| crystal | symmetry | system | method | remark | result |
|---|---|---|---|---|---|
| HfO2 | Pca21 | La on Hf's site next to Ta on Hf's site, charge -3, spin 1/2, about C1 symmetry, nucleus: O with 1 Ta at 2.05 Å, 2 Hf at 2.07 Å and 1 La at 2.57 Å, 2.05 Å from the atom with the most spin | HSE06 | the electron may be partly the host's own | ¹⁷O isotropic hyperfine coupling constant 0.94 MHz; ¹⁷O anisotropic HFCC A_aniso (A∥ = A_iso + 2A_aniso) -4.58 MHz; net unpaired spin inside the atomic Voronoi polyhedron 0.048 electrons; net p-electron spin within the atom's projector augmented-wave sphere 0.009 electrons |
| monoclinic O2Zr | - | Ga replacing Zr, charge +1, spin 1, about C1 symmetry, nucleus: O with 3 Zr at 2.08 to 2.18 Å and 1 O at 2.32 Å, 5.13 Å from the atom with the most spin | HSE06 | a lower, rearranged state exists | ¹⁷O isotropic hyperfine coupling constant -20.4 MHz; ¹⁷O anisotropic HFCC A_aniso (A∥ = A_iso + 2A_aniso) -19.9 MHz; CQ(¹⁷O) -3.39 MHz; nuclear quadrupole coupling asymmetry η 0.33; net unpaired spin inside the atomic Voronoi polyhedron 0.240 electrons; s-projected spin magnetization within the atom's PAW sphere 0.007 electrons |
| corundum (Al2O3) | - | Cd replacing Al, charge 0, spin 1/2, about C1 symmetry, nucleus: O with 3 Al at 1.82 to 1.95 Å and 1 Cd at 2.23 Å, 2.67 Å from the atom with the most spin | DD-PBE0 on HSE06 geometries | - | ¹⁷O isotropic hyperfine coupling constant -4.97 MHz; ¹⁷O anisotropic HFCC A_aniso (A∥ = A_iso + 2A_aniso) -9.41 MHz; net unpaired spin inside the atomic Voronoi polyhedron 0.051 electrons |